Calculated properties

## reaction Ni(CH2CHCH2)* + H* → Ni* + CH3CHCH2* on Ni/Si-terminated NiSi(010) (axes b < a < c)
RPBE//rev-vdW-DF2 results
activation energy relative to the separately adsorbed reactants: 0.99 eV